DFT results

L21 InAu2Ce by r2SCAN → mean Bader charge (Ce) 1.60 e, mean Bader charge (Au) -0.97 e, mean Bader charge (In) 0.35 e
tetragonal Pt5GeSb (P4/mmm) by r2SCAN → mean Bader basin volume (Pt) 17.9 Å³, mean Bader basin volume (Ge) 12.2 Å³, mean Bader basin volume (Sb) 16.7 Å³
TiAlB4 (Immm) by r2SCAN → shear modulus 192 GPa, Young's modulus 449 GPa, Poisson ratio 0.17, density 3.85 g/cm³, hydrostatic bulk modulus 218 GPa, universal anisotropy index 0.38
cubic PdNi4Nb (F-43m) by r2SCAN → elastic constant (C11) 371 GPa, elastic constant (C12) 163 GPa, elastic constant (C44) 122 GPa
orthorhombic Ga6Ir5Ru (Immm) by r2SCAN → plasma frequency 5.29 eV, rms Fermi velocity 10.1 ×10⁵ m/s, resistivity times mean free path 19.0 ×10⁻¹⁶ Ω m², lowest plasma frequency 5.15 eV, highest plasma frequency 5.39 eV, resistivity times mean free path along best axis 18.3 ×10⁻¹⁶ Ω m²
monoclinic AlZn3Ag2 (C2/m) by r2SCAN → field gradient Vzz (Al) -1.83 ×10²¹ V/m², field gradient's asymmetry (Al) 0.23, quadrupole coupling size (Al) 6.48 MHz, highest NQR line (Al) 1.92 MHz
CsRb3Cu2P2 (Pm) by r²SCAN+rVV10 → calculated least direct gap 1.16 eV
WMn2Pd9 (P4/mmm) by r2SCAN → states at the Fermi level 0.42 per eV per atom